DFT results

r²SCAN predicts that YMg4Pt [Pmma] has a V$_{zz}$ at the Y nucleus of 6.01 ×10²¹ V/m² and an asymmetry parameter η of the Y EFG tensor of 0.57.
r²SCAN gives orthorhombic perovskite AlO$_3$Sc a V$_{zz}$ at the Sc nucleus of -4.03 ×10²¹ V/m², an asymmetry parameter η of the Sc EFG tensor of 0.65, a modulus of the scandium nuclear quadrupole coupling e²Qq/h of 21.4 MHz, a highest-frequency Sc NQR line of 4.38 MHz, a V$_{zz}$ at the Al nucleus of -0.62 ×10²¹ V/m² and an asymmetry parameter η of the Al EFG tensor of 0.44.